{"formula": "hexagonal TaHfVN3", "sg": "P-6", "xc": "r2SCAN meta-GGA", "intrinsic resistivity at 300 K [μΩ·cm]": 53.3}
{"formula": "ZnRh2In", "sg": "Fm-3m", "case": "on the lattice of FeRh2In", "xc": "DFT (PBEsol)", "lowest Γ-point phonon frequency excluding acoustic modes (imaginary reported as negative) [cm⁻¹]": 172.0}
{"formula": "CaMo2O4", "sg": "I41/amd", "case": "+3.6% uniaxial strain along [100]", "xc": "DFT (PBEsol)", "volume [Å³ per atom]": 11.6}
{"formula": "trigonal PdTe2", "sg": "P-3m1", "xc": "PBEsol+DMFT", "largest local d moment surviving at long times in the paramagnet [μ_B]": 0.027, "maximum equal-time d-shell moment [μ_B]": 0.809, "quasi-particle mass in units of the bare band mass": 1.019}
{"formula": "SiBr4", "sg": "I-42m", "case": "at 1 GPa", "xc": "vdW-DF2", "remark": "without LO-TO splitting", "highest phonon wavenumber at q = 0 (without LO–TO splitting) [cm⁻¹]": 423}
{"formula": "cubic Mg4AlNbO8", "sg": "F-43m", "xc": "PET-MAD-S 1.6 (machine-learned potential)", "Voigt–Reuss–Hill shear modulus [GPa]": 84.03, "Hill-averaged Young's modulus [GPa]": 214.0, "second-order elastic constant C11 [GPa]": 244.8, "second-order elastic constant C12 [GPa]": 113.5, "second-order elastic constant C44 [GPa]": 99.11, "Voigt-Reuss-Hill Poisson ratio ν_VRH": 0.273}
{"formula": "hexagonal LiPbN", "sg": "P6_3mc", "xc": "r2SCAN meta-GGA", "computed bandgap energy [eV]": 1.35}
{"formula": "trigonal LaMn2O6", "sg": "P-31m", "xc": "BEEF-vdW", "formation energy [eV/atom]": -2.22}
{"formula": "orthorhombic NbWAu2", "sg": "Pmmm", "case": "constrained to the NbWIr2 lattice", "xc": "r2SCAN meta-GGA", "D(E) averaged from about 0.2 eV below to about 0.2 eV above EF [states/eV per atom]": 0.858, "avg. Fermi velocity vF [10⁵ m/s]": 3.970, "bulk resistivity × MFP, directional mean [10⁻¹⁶ Ω m²]": 7.176}
{"formula": "Ca2AuO2Br", "sg": "R-3m", "xc": "vdW-DF3-opt2", "lowest Γ-point phonon frequency excluding acoustic modes (imaginary reported as negative) [cm⁻¹]": 72.07}
{"formula": "orthorhombic HfPtZn", "sg": "Cmcm", "xc": "DFT-LDA", "formation energy [eV/atom]": -0.84}
{"formula": "tetragonal ordered Li3Sb0.5As0.5", "sg": "P4/nmm", "case": "SL with (m, n) = (2, 2)", "xc": "r2SCAN meta-GGA", "volume [Å³ per atom]": 15.8}